* fcc elemental thallium: DFT (PBEsol) density 11.97 g/cm³, mean distance to the nearest neighbour 3.423 Å, lattice constant a 4.841 Å, shortest distance from Tl to another atom 3.423 Å [lab value: Tl (hex, P63/mmc): density = 11.85 g/cm³]
* B1 lead monosulfide, (001)-plane biaxial strain: +2.25%: DFT (PBE) density 7.080 g/cm³, mean distance to the nearest neighbour 2.982 Å, shortest distance from S to its first shell of neighbours 2.982 Å, longest distance from S to its first shell of neighbours 3.067 Å, strain normal to the (001) plane -0.582 % [lab value: unstrained PbS (galena, Fm-3m): density = 7.58 g/cm³]